Task: estimate the HSE06 hybrid DFT result for the V$_{\mathrm{Mg}}$–V$_{\mathrm{Mg}}$ complex in cubic magnesium oxide (space group #225) (minimum-energy configuration at every charge state) (remark: the supercell may bias an open shell's anisotropy; not checked against measurements).
Answer: lowest eigenvalue of the elastic dipole tensor in charge state -2, with the Fermi level at the VBM (positive for lattice expansion) 3.0 eV, median eigenvalue of P$_{ij}$ for q = -2 and E$_{F}$ = E$_{v}$ (positive = lattice expansion) 8.0 eV and largest principal elastic dipole component, q = -2, Fermi level referenced to and set at the VBM (positive sign for lattice dilation) 11.4 eV

Q: What does ωB97M(2)//PBE0-D3(BJ) give for the gas-phase reaction Mo(OH)4 → Mo(OH)3 + OH (remark: not checked against measurements)?
A: The DH_298 (bond dissociation enthalpy) is 354.3 kJ mol⁻¹.